With LAK on r2SCAN geometries, we obtain for a Ga atom (bonded to 4 O at 1.80 to 1.88 Å) in a-InGaZnO₄ (cooling rate 270 K/ps) (no defects, quench #2) (remark: such values missed their lab check; a learned potential made the glass) a nuclear quadrupole coupling constant C_Q of ⁷¹Ga of 13.9 MHz. With r2SCAN+rVV10, we obtain for a C atom (in C9H17HfN2O3; bonded to H, 2 C and Hf; one of 5 alike) of the adsorbed product of the step O-Hf(C5H5)(NMe2)2* + O3 → O-Hf(C5H5)(NMe2)(NMeCH2-OOOH)* (earlier: HfCp(NMe2)3 binds at O-H and loses NMe2 as HNMe2) on α-cristobalite SiO2(101) with 4.9 single silanols per nm² (coverage 0.61 per nm²) (remark: the product may have lower forms) a bond length d(C-H) of 1.08 Å, a C-C bond length (min) of 1.41 Å, a longest C–C bond length of 1.42 Å, a bond length d(C-Hf) of 2.48 Å and a perpendicular height above the outermost heavy atom of the adsorbate-free substrate of 2.7 Å.